At the BLYP level, MoTlOF2 [Imma] (C2/m order) shows an electronic density of states near the Fermi level (within about 0.4 eV) of 0.498 states/eV per atom.

At the PBEsol+DMFT level, MnCrF6 [R-3] shows a largest lasting magnetic moment of any d shell in the paramagnetic regime of 3.908 μB and a largest equal-time local magnetic moment of any d shell of 3.948 μB.

According to HSE06 hybrid DFT, Pd5MnCd4 [P4/mmm] (spins alternating (001) planes) has a calculated band-gap energy of 0.00 eV.

At the r2SCAN meta-GGA level, NaKRbSb [P-3m1] shows a directionally averaged hole effective mass (harmonic mean) of 0.778 m_0, a modulus of rigidity (Hill average) of 9.54 GPa, a Hill-averaged Young's modulus of 23.49 GPa, an elastic constant C11 of 31.14 GPa and an elastic constant C12 of 9.00 GPa.

At the r2SCAN+rVV10 level, TiSnSe3Te [Cm] shows a density of 5.580 g/cm³, a mean distance to the closest neighbouring atom of 2.626 Å, an a-axis lattice constant of 14.41 Å, a b of 3.686 Å, a c-axis length of 6.716 Å and a ∠(a, c) of the conventional cell of 117.6 degrees.

According to B3PW91, A-type yttrium oxide has a calculated smallest direct gap of 6.411 eV. As measured, Y2O3 (Ia-3) has a band gap of 5.6 eV (approximate value).

At the rev-vdW-DF2 level, Mo5SSe4Te5 [P3m1] shows a calculated band-gap energy of 0.00 eV.

At the r2SCAN meta-GGA level, Mn2Na2NiO6 [R3] (on the lattice of NiAg2Mn2O6) shows a maximum site-projected spin moment of 2.845 μB.

According to HLE17, calomel (mercurous chloride) has a m_e* of 0.84 m_0.

At the HSE06 hybrid DFT level, BiInPd3Ni [P3m1] (remark: doubtful: it includes the strain energy of another functional's geometry) shows an E_form of -0.36 eV atom⁻¹.

At the BEEF-vdW level, CrV4 [R-3m] (-3% uniaxial strain along [0001], other dimensions held) shows an electronic density of states near the Fermi level (within about 0.2 eV) of 1.474 states/eV per atom, an energy relative to the unstrained structure of 10.44 meV/atom and an axial stress under uniaxial loading (tensile positive) of -8.024 GPa.

According to GGA-PBEsol, MnAu2SiS3Te [Cm] has an atomic volume of 21.7 Å³ per atom.

At the r2SCAN meta-GGA level, Ir5Ag2 [I4/mmm] shows an atomic volume of 15.0 Å³ per atom.

According to r2SCAN meta-GGA, MoGe2 [P6222] (+0.75% biaxial strain in the (0001) plane) has an a-axis lattice constant of 4.842 Å, a c-axis length of 6.734 Å, a density of 8.790 g/cm³, a mean distance to the closest neighbouring atom of 2.644 Å, a shortest Mo nearest-neighbour distance of 2.644 Å and a maximum distance from Mo to its first-shell neighbors of 2.796 Å. Experiment gives unstrained MoGe2 (β, MoSi2 type, I4/mmm) a density of 8.91 g/cm³ (X-ray).

At the HSE06 hybrid DFT level, CdSnMg2S4 [C2/m] shows a calculated band-gap energy of 1.33 eV.

According to PBE+U, iron(III) niobate (FeNbO4) [P-1] has a net magnetization of 0.00 μ_B/atom.

At the r2SCAN meta-GGA level, BiInSb2S3Te3 [Pm] shows a calculated smallest direct gap of 0.621 eV.

At the SevenNet-l3i5 (machine-learned potential) level, BaSrZnP2 [Cmc21] (remark: without LO-TO splitting) shows an ω_max(Γ) of 253 1/cm.

At the SevenNet-l3i5 (machine-learned potential) level, AgPt5 [Cmmm] shows a B_0 of 214 GPa.

According to PBEsol+DMFT, FeNiCu2 [I-4m2] has a largest lasting magnetic moment of any d shell in the paramagnetic regime of 2.430 μB and a largest equal-time local magnetic moment of any d shell of 2.648 μB.

At the rVV10 level, C2H2N6O4 [P21/c] (at 2 GPa) (remark: doubtful: two programs disagree under rVV10) shows a directionally averaged hole effective mass (harmonic mean) of 5.211 m_0.

At the HSE12s+SOC level, Cu2La2O5 [Pbam] (+1.2% biaxial strain in the (001) plane) shows a calculated band-gap energy of 0.00 eV.

At the MS1 level, YBrClI [P-1] (remark: doubtful) shows a directionally averaged hole effective mass (harmonic mean) of 3.411 m_0.

According to r2SCAN meta-GGA, Bi2Ti3ScP2 [P3m1] (P3m1 order with 26% unlike pairs) (remark: doubtful: a label or description may not fit the structure that was computed) has an electronic density of states near the Fermi level (within about 0.4 eV) of 0.595 states/eV per atom and a relative energy vs. the P3m1 ordering with 24% heteroatomic pairs of -1.424 meV/atom.